Crystal  Case  Method  Remark  Result
Ga–N bond oxidation in GaCl2(H2O)-NH2 (GaN cluster model) by aqueous Br2  3 additional explicit water molecules, 1 M etchant, stepwise oxidation  r²SCAN-D4/SMD//B3LYP-D4  this method missed its lab check; no saddle was found, so a constrained structure stands in for it; includes the metal's uptake of water; the metal may hold too few waters  Gibbs energy of activation Δ‡G for TS1 measured from the isolated reactants (formation of the N-Br bond, 25 °C) 91.0 kJ/mol
Si-C bond cleavage of the SiF3-CH2OH cluster by the HF2⁻ anion in aqueous solution (pristine or plasma-exposed low-k film model)  3 additional explicit H₂O, etchant at 1 mol L⁻¹, associative reaction path  LC-ωPBE-D3(BJ)/SMD//B3LYP-D4  this method missed its lab check; no saddle was found, so a constrained structure stands in for it; in ωB97M-V/SMD it lies below a neighboring minimum, so is no barrier from that side  Gibbs energy of activation Δ‡G for TS1 measured from the isolated reactants (formation of the Si-F bond, 25 °C) 25.5 kJ/mol
oxidation of the Si-Si bond in the silicon cluster model Si(SiH3)F2-SiH3 by H2O2 in aqueous solution  2 additional explicit water molecules, 1 M etchant, stepwise oxidation  ωB97M-V/C-PCM//B3LYP-D4  this method missed its lab check; in ωB97M-V/SMD it lies below a neighboring minimum, so is no barrier from that side  free energy of TS1 (Si–O formation with H transfer) relative to the isolated reactants at 25 °C 46.9 kJ/mol
aqueous cleavage of the Sn-O bond of Sn(OH)3-OGa(OH)2(H2O) (a cluster model of an oxide of In, Ga, Zn or Sn, such as IGZO or ITO) by H2O2 (keeping its O-O bond)  3 extra explicit H2O, [etchant] = 1 M, incoming ligand coordinates to the metal first  ωB97M-V/C-PCM//B3LYP-D4  this method missed its lab check; includes the metal's uptake of water; the metal may hold too few waters; forms with a further bridge, which can be much lower, were left out  Gibbs energy of activation Δ‡G for TS1 measured from the isolated reactants (formation of the Sn-O bond, 25 °C) -51.8 kJ/mol; G(first intermediate) − G(separated reactants) at 25 °C (intermediate with the bond intact and a new non-water group on the metal) -74.2 kJ/mol; ΔG of TS2 vs. separated reactants (H transfer, 25 °C) -67.7 kJ/mol
edge-site SiF2-Si bond of a Si10 cluster model of H-terminated Si(100), oxidized in water by a H2O2 + HCl mixture  stepwise oxidation mechanism, with 3 additional explicit waters, etchant as a preformed complex at 1 M  r²SCAN-D4/SMD//B3LYP-D4  this method missed its lab check; in ωB97M-V/SMD it lies below a neighboring minimum, so is no barrier from that side  free energy of TS1 (Si–O formation with H transfer) relative to the isolated reactants at 25 °C 47.1 kJ/mol
aqueous oxidation of the Si-Si bond of SiH2-SiH2 in the ring SiH2(SiH2)4 (a cluster model of amorphous silicon) by H2O2  3 additional explicit water molecules, 1 M etchant, stepwise oxidation  LC-ωPBE-D3(BJ)/SMD//B3LYP-D4  this method missed its lab check; in ωB97M-V/SMD it lies below a neighboring minimum, so is no barrier from that side  ΔG‡(TS1) relative to separated reactants (Si–O formation + 2 H transfers, 25 °C) 99.4 kJ/mol
wet HF + H3O⁺ etching of the Si–O bond in SiF2–O of the cyclic strained-SiO2 model SiF2O(SiH2O), aqueous  associative route in 1 M pre-associated etchant with 3 extra explicit solvent waters  PBE0-D3(BJ)/SMD//B3LYP-D4  this method missed its lab check; in ωB97M-V/SMD it lies below a neighboring minimum, so is no barrier from that side  free energy of TS1 (Si–F formation with H transfer) relative to the isolated reactants at 25 °C 40.3 kJ/mol; ΔG‡ of the second TS (Si–O scission with H transfer, 25 °C) measured from the separated reactants -39.9 kJ/mol
oxidation of the Si-Si bond of SiH(SiH3)F-SiH3 (Si cluster model) by peracetic acid(aq) with HF(aq)  stepwise oxidation mechanism, with 3 additional explicit waters, etchant as a preformed complex at 1 M  LC-ωPBE-D3(BJ)/SMD//B3LYP-D4  this method missed its lab check; in ωB97M-V/SMD it lies below a neighboring minimum, so is no barrier from that side  free energy of TS1 (Si–O formation with H transfer) relative to the isolated reactants at 25 °C 36.1 kJ/mol
the aqueous cleavage of the Si-O bond of Si(CH3)2(OH)-OSi(OH)3 (a cluster model of a low-k organosilicate) by H2PO4⁻  3 further explicit waters, etchant at 1 mol/L, associative path  ωB97M-V/C-PCM//B3LYP-D4  this method missed its lab check; in ωB97M-V/SMD it lies below a neighboring minimum, so is no barrier from that side  free energy of TS1 (Si–O formation with H transfer) relative to the isolated reactants at 25 °C 85.5 kJ/mol
reaction of the OH⁻ anion with SiF3–OSiH3 (model compound for SiO2) that cleaves the Si–O linkage in water  1 extra explicit H2O, 1 M etchant, associative mechanism  PBE0-D3(BJ)/SMD//B3LYP-D4  this method missed its lab check; no saddle was found, so a constrained structure stands in for it; with so few waters the separated reactants lie too high, so the etchant seems too reactive  free energy of TS1 (Si–O formation with H transfer) relative to the isolated reactants at 25 °C 30.8 kJ/mol
Si–Ge bond oxidation in Si(GeH3)(OH)F-GeH3 (SiGe cluster model) by aqueous H2O2  3 additional explicit water molecules, 1 M etchant, stepwise oxidation  LC-ωPBE-D3(BJ)/SMD//B3LYP-D4  this method missed its lab check; in ωB97M-V/SMD it lies below a neighboring minimum, so is no barrier from that side  free energy of TS1 (Si–O formation with H transfer) relative to the isolated reactants at 25 °C 43.4 kJ/mol
oxidation of Si(OSiH3)2(SiH3)-H at its Si-H bond by the ClO⁻ anion in aqueous solution (Si native oxide cluster model)  3 additional explicit water molecules, 1 M etchant, stepwise oxidation  ωB97M-V/C-PCM//B3LYP-D4  this method missed its lab check; no saddle was found, so a constrained structure stands in for it; in ωB97M-V/SMD it lies below a neighboring minimum, so is no barrier from that side  Gibbs energy of activation Δ‡G for TS1 measured from the isolated reactants (formation of the Si-O bond, 25 °C) 26.4 kJ/mol